DFT results

Compound  Symmetry  Case  Theory  Remark  Electron effective mass [electron masses]  measured
MgPb₄S₃Se₂  Cm, no. 8  shear strain of +1.5% between the [001] and [010] directions  mBJ  -  0.28  -
GeSc₂Se₂Te₂  I4̄m2, no. 119  (001) in-plane biaxial strain of +2%  mBJ  -  0.60  -
Sr₂HfSnO₆ (strontium hafnium tin oxide)  P4/m, no. 83  -  PBEsol  doubtful  0.47  -
ScPb₂SbO₆  Imm2, no. 44  (100) in-plane biaxial strain of -0.8%  LDA  -  0.34  -
ordered CdSe₀.₂₅Te₀.₇₅  Pmm2, no. 25  under biaxial strain of -4.5% in the (100) plane, other dimensions fixed  PBEsol  -  0.06  -
LiAgP2S6  C2  -1% biaxial strain in the (010) plane  GLLB-SC  -  2.00  -
ordered Sc₀.₆Ga₀.₄N  C2/m, no. 12  -  PBEsol  -  0.46  -
ordered MoS₀.₂₅Se₁.₇₅  P3m1, no. 156  (0001) in-plane biaxial strain of +1.6%  GFN1-xTB (tight binding)  doubtful: it relaxed to a cell whose proportions differ from the given one's by over 8%  0.88  -
Al3AsSb2  P3m1  -  LDA  -  0.11  -
SrAl₂HfO₆ (strontium aluminum hafnium oxide)  Imm2, no. 44  under biaxial strain of +1.6% in the (001) plane, other dimensions fixed  PBE  -  1.27  -
CdTaVO₆ (cadmium tantalum vanadium oxide)  P1̄, no. 2  P1̄ ordering, 67% unlike pairs  PBE+U  doubtful  3.06  -
TaNb2VO10  Pm  at 12 GPa  GLLB-SC  -  2.79  -
zirconium(IV) silicate  F4̄3m, no. 216  -  SCAN  -  0.67  -
tetragonal tungstic oxide  P4/nmm, no. 129  (001) in-plane biaxial strain of -1%  LDA  doubtful  0.24  unstrained WO3 (P21/c): electron mass 0.9 m_e (298 K, approximate value)
ordered Ge₀.₁₂₅Si₀.₈₇₅C  R3m, no. 160  [0001] axis strained by -3%, remaining dimensions unchanged  GFN1-xTB (tight binding)  -  0.60  -
Ba₃Ge₂ (barium germanide)  P4₃2₁2, no. 96  -  PBEsol  -  0.66  -
CaY2Ta2O9  I4/mmm  at 4 GPa  vdW-DF-cx  -  0.41  -
ScTaO4  I-4m2  +3% uniaxial strain along [100], other dimensions held  r2SCAN  -  0.53  -
BAl₂As₂Sb  Cm, no. 8  -  LAK  -  0.27  -
manganese(II) chromite  I4₁md, no. 109  -  PBEsol  -  1.13  -
Ga₂AlSbAs₂  I4̄m2, no. 119  -  LDA  -  0.03  -
Sn2BiPCl2  -  sheet  r2SCAN+SOC  -  0.14  -
BaPbSn₂O₆ (barium lead tin oxide)  P4/mmm, no. 123  -  PBE  -  0.20  -
ZnZrI6  R3  +4.5% shear strain between [11-20] and [1-100]  PBE+D3(BJ)  doubtful  0.65  -